First-principles data

crystal & space group & theory & result \\
\hline
Cs2RaNb2O7 & C2/m & DFT (r2SCAN) & occupation n_5p per Cs atom 5.9; DOS-weighted average of E − E_VBM over occupied Cs 5p states -7.02 eV; occupation n_4d per Nb atom 2.6; DOS-weighted average of E − E_VBM over occupied Nb 4d states -3.21 eV; occupation n_2p per O atom 5.0; DOS-weighted average of E − E_VBM over occupied O 2p states -1.91 eV \\
Ir5YZr4 & P4/mmm & DFT (r2SCAN) & occupation n_4d per Y atom 2.1; DOS-weighted average of E − EF over occupied Y 4d states -2.71 eV; occupation n_4d per Zr atom 2.9; DOS-weighted average of E − EF over occupied Zr 4d states -3.61 eV; occupation n_5d per Ir atom 8.0; DOS-weighted average of E − EF over occupied Ir 5d states -3.34 eV \\
La2PdZn4Si3 & P-4m2 & DFT (r2SCAN) & occupation n_3d per Zn atom 9.9; DOS-weighted average of E − EF over occupied Zn 3d states -7.79 eV; occupation n_3p per Si atom 3.5; DOS-weighted average of E − EF over occupied Si 3p states -3.13 eV \\
Ga2InRh5Y2 & P4/mbm & DFT (r2SCAN) & occupation n_5p per In atom 2.1; DOS-weighted average of E − EF over occupied In 5p states -2.77 eV; occupation n_4s per Ga atom 1.1; DOS-weighted average of E − EF over occupied Ga 4s states -7.39 eV; occupation n_4p per Ga atom 2.1; DOS-weighted average of E − EF over occupied Ga 4p states -3.31 eV \\
La2ScPt4Sn3 & P-4m2 & DFT (r2SCAN) & occupation n_5d per Pt atom 9.0; DOS-weighted average of E − EF over occupied Pt 5d states -3.53 eV; occupation n_5s per Sn atom 1.4; DOS-weighted average of E − EF over occupied Sn 5s states -8.05 eV; occupation n_5p per Sn atom 2.9; DOS-weighted average of E − EF over occupied Sn 5p states -3.27 eV \\
C12H12N10NiO4S2 & P-1 & r2SCAN+rVV10 & occupation n_3d per Ni atom 8.2; DOS-weighted average of E − E_VBM over occupied Ni 3d states -1.58 eV; occupation n_2p per C atom 2.2; DOS-weighted average of E − E_VBM over occupied C 2p states -5.66 eV; occupation n_2p per O atom 4.8; DOS-weighted average of E − E_VBM over occupied O 2p states -4.50 eV \\
Y2ScPt4Ga3 & P-4m2 & DFT (r2SCAN) & occupation n_4d per Y atom 1.9; DOS-weighted average of E − EF over occupied Y 4d states -2.77 eV; occupation n_3d per Sc atom 1.8; DOS-weighted average of E − EF over occupied Sc 3d states -2.57 eV; occupation n_5d per Pt atom 8.9; DOS-weighted average of E − EF over occupied Pt 5d states -3.88 eV \\
HfZrO4 & P21 & DFT (r2SCAN) & occupation n_5d per Hf atom 1.6; DOS-weighted average of E − E_VBM over occupied Hf 5d states -3.39 eV; occupation n_4d per Zr atom 1.7; DOS-weighted average of E − E_VBM over occupied Zr 4d states -3.35 eV; occupation n_2p per O atom 4.9; DOS-weighted average of E − E_VBM over occupied O 2p states -2.35 eV \\
NaO4Os & I41/a & DFT (r2SCAN) & occupation n_5d per Os atom 4.8; DOS-weighted average of E − E_VBM over occupied Os 5d states -7.27 eV; occupation n_2p per O atom 4.7; DOS-weighted average of E − E_VBM over occupied O 2p states -4.80 eV \\
Br5CuPuTl & C2/c & r2SCAN+U & occupation n_6s per Tl atom 2.0; DOS-weighted average of E − E_VBM over occupied Tl 6s states -4.64 eV; occupation n_6p per Tl atom 0.7; occupation n_3d per Cu atom 9.9; DOS-weighted average of E − E_VBM over occupied Cu 3d states -0.46 eV; occupation n_6d per Pu atom 1.8 \\
Rb3Cd2Cl4F3 & Imm2 & r2SCAN+rVV10 & occupation n_2p per F atom 5.8; DOS-weighted average of E − E_VBM over occupied F 2p states -1.88 eV \\
PdSiSb & P21/c & DFT (r2SCAN) & occupation n_4d per Pd atom 9.2; DOS-weighted average of E − EF over occupied Pd 4d states -4.42 eV; occupation n_3p per Si atom 2.6; DOS-weighted average of E − EF over occupied Si 3p states -3.58 eV; occupation n_5s per Sb atom 1.7; DOS-weighted average of E − EF over occupied Sb 5s states -9.45 eV \\
AgAuS2Te2 & P2/c & r2SCAN+rVV10 & occupation n_4d per Ag atom 9.8; DOS-weighted average of E − EF over occupied Ag 4d states -4.08 eV; occupation n_5d per Au atom 9.4; DOS-weighted average of E − EF over occupied Au 5d states -5.21 eV; occupation n_5s per Te atom 1.9; DOS-weighted average of E − EF over occupied Te 5s states -11.50 eV \\
SrLa2Zn & P4/mmm & DFT (r2SCAN) & occupation n_5d per La atom 2.6; DOS-weighted average of E − EF over occupied La 5d states -1.25 eV; occupation n_4f per La atom 0.1; DOS-weighted average of E − EF over occupied La 4f states -0.87 eV; occupation n_3d per Zn atom 9.9; DOS-weighted average of E − EF over occupied Zn 3d states -7.24 eV \\
Pd8Pt2Ge & C2/m & DFT (r2SCAN) & occupation n_4d per Pd atom 9.3; DOS-weighted average of E − EF over occupied Pd 4d states -2.72 eV; occupation n_5d per Pt atom 9.0; DOS-weighted average of E − EF over occupied Pt 5d states -2.93 eV; occupation n_4s per Ge atom 1.4; DOS-weighted average of E − EF over occupied Ge 4s states -9.21 eV \\
Ba2Pt3RhSb4 & P-4m2 & DFT (r2SCAN) & occupation n_5s per Sb atom 1.7; DOS-weighted average of E − EF over occupied Sb 5s states -9.87 eV; occupation n_5p per Sb atom 3.6; DOS-weighted average of E − EF over occupied Sb 5p states -3.69 eV \\
AuCu2Zr2 & P4/mbm & DFT (r2SCAN) & occupation n_4d per Zr atom 3.2; DOS-weighted average of E − EF over occupied Zr 4d states -2.17 eV; occupation n_3d per Cu atom 9.6; DOS-weighted average of E − EF over occupied Cu 3d states -3.66 eV; occupation n_5d per Au atom 9.6; DOS-weighted average of E − EF over occupied Au 5d states -5.00 eV \\
Mn4Al11 & P-1 & DFT (r2SCAN) & occupation n_3d per Mn atom 6.0; DOS-weighted average of E − EF over occupied Mn 3d states -2.09 eV; occupation n_3p per Al atom 2.2; DOS-weighted average of E − EF over occupied Al 3p states -4.16 eV \\
BPd2RhY & P4/mmm & DFT (r2SCAN) & occupation n_4d per Y atom 1.8; DOS-weighted average of E − EF over occupied Y 4d states -3.68 eV; occupation n_4d per Rh atom 8.3; DOS-weighted average of E − EF over occupied Rh 4d states -3.17 eV; occupation n_4d per Pd atom 9.2; DOS-weighted average of E − EF over occupied Pd 4d states -4.11 eV \\
F5Fr2ORbZr & I4mm & DFT (r2SCAN) & occupation n_2p per F atom 5.7; DOS-weighted average of E − E_VBM over occupied F 2p states -2.96 eV \\
Zr2OsPdSb2 & I-42d & DFT (r2SCAN) & occupation n_5s per Sb atom 1.5; DOS-weighted average of E − E_VBM over occupied Sb 5s states -9.96 eV; occupation n_5p per Sb atom 3.6; DOS-weighted average of E − E_VBM over occupied Sb 5p states -3.36 eV \\
KCe3S6 & P21/m & r2SCAN+rVV10 & occupation n_3p per K atom 6.0; DOS-weighted average of E − EF over occupied K 3p states -13.51 eV; occupation n_5d per Ce atom 2.0; occupation n_4f per Ce atom 1.1; DOS-weighted average of E − EF over occupied Ce 4f states -1.13 eV; occupation n_3p per S atom 4.6 \\
In3PtSn2Y3 & P-62m & DFT (r2SCAN) & occupation n_4d per Y atom 2.1; DOS-weighted average of E − EF over occupied Y 4d states -2.54 eV; occupation n_5d per Pt atom 9.0; DOS-weighted average of E − EF over occupied Pt 5d states -3.89 eV; occupation n_5s per In atom 1.1; DOS-weighted average of E − EF over occupied In 5s states -6.47 eV \\
Ga3GePtRhSc3 & P-6 & DFT (r2SCAN) & occupation n_4s per Ga atom 1.1; DOS-weighted average of E − EF over occupied Ga 4s states -6.80 eV; occupation n_4p per Ga atom 2.3; DOS-weighted average of E − EF over occupied Ga 4p states -3.24 eV; occupation n_4s per Ge atom 1.3; DOS-weighted average of E − EF over occupied Ge 4s states -8.84 eV \\